Computed values

CoCrO(PO4) (space group No. 15) / r2SCAN+U / magnetisation: 0.00 T
BeNi2F9 (space group P1) / r2SCAN+U (remark: the magnetic order is undecided) / largest atomic moment: 1.00 μB / magnetisation: 0.09 T / lead of parallel spins over the best other order: 1 meV per magnetic atom
Y2Hf5O13 (space group No. 5) / DFT (PBE) / formation energy: -3.46 eV per atom
mercury(II) telluride (space group No. 64) / hybrid DFT (HSE06) / calculated least direct gap: 0.73 eV [experiment: HgTe (F-43m): band gap = 0.0 eV (300 K)]
antifluorite Rb2O (space group Fm-3m) / hybrid DFT (HSE06) / calculated band gap: 2.68 eV
dipotassium peroxide (space group No. 194) / DFT (PBE) / net magnetic moment: 0.00 μB per atom
LiAg2VO4 (space group No. 31) / hybrid DFT (HSE06) / calculated band gap: 2.98 eV
Mn2O(CO3) (space group Cc) / r2SCAN+U / net magnetic moment: 0.00 μB per atom
titanium(II) bromide (space group No. 227) / r2SCAN+U+rVV10 / calculated least direct gap: 2.08 eV
Ba2Os2Ir2B (space group Imm2) / DFT (r2SCAN) / formation energy: 0.11 eV per atom
KSrSb (space group No. 129) / optB86b-vdW / net magnetic moment: 0.00 μB per atom
Tl2EuF8 (space group No. 139) / r2SCAN+rVV10 (remark: the magnetic order is undecided) / net magnetic moment: 0.58 μB per atom